Calculated properties

- Nb2PdSe6 (space group Cmc21): r2SCAN+rVV10 magnetic moment per atom 0.00 μB per atom
- HfAs2O7 (space group No. 4): r²SCAN E_form -2.06 eV/atom